Simulation summary

1. Ge(111) surface with each topmost Ge atom bonded to one H atom, etch step (*Ge)3GeH + HF(g) → (*Ge)3GeF + H2(g) (HF replacing H), simulation cell of 1.25 nm²: r2SCAN+rVV10 (remark: its k-points omit Γ, so the gap may be too wide) highest occupied level of the slab (before the step, relative to vacuum) -4.69 eV, lowest unoccupied level of the slab (before the step, relative to vacuum) -3.21 eV, highest occupied level of the slab (after the step, with any gaseous product gone, relative to vacuum) -4.99 eV
2. underdense amorphous InGaZnO4 of density 4.75 g/cm³, Zn atom (bonded to 4 O; 2.58 Å from the defect) at interstitial H (charge +1; as a hydroxyl; nearest metals Zn at 2.5 Å, Ga at 2.6 Å, Zn at 2.6 Å, In at 2.6 Å and In at 2.8 Å): DFT-r2SCAN (remark: such values missed their lab check; a learned potential made the glass; the sign means little, as η is near 1) quadrupole coupling C_Q of ⁶⁷Zn 14.9 MHz, field-gradient asymmetry η 0.94
3. monoclinic HfO2 [No. 14], cobalt in an interstitial position, overall spin moment 2 μB when the defect charge is +1, 1 μB when it is 0, metastable arrangement when it is +1: HISS (remark: such values missed their lab check) relaxation energy (charge +1, from the geometry of charge 0) 1.35 eV, Huang Rhys factor (charge +1, from the geometry of charge 0) 51, effective phonon energy (charge +1, along the +1/0 configuration coordinate) 22 meV, relaxation energy (charge 0, from the geometry of charge +1) 1.48 eV, Huang Rhys factor (charge 0, from the geometry of charge +1) 49, effective phonon energy (charge 0, along the +1/0 configuration coordinate) 26 meV
4. SiHOC(CF3)(CHC(CF3)(O))(a) → SiOC(CF3)(CHC(CF3)(O))(a) + H(a) on iridium(211): r2SCAN+rVV10//rev-vdW-DF2 (remark: the same calculation in rev-vdW-DF2 missed its lab check; the saddle has no imaginary mode on a rigid slab; the saddle is mainly another motion than the bond's breaking) activation barrier from the adsorbed reactant 0.00 eV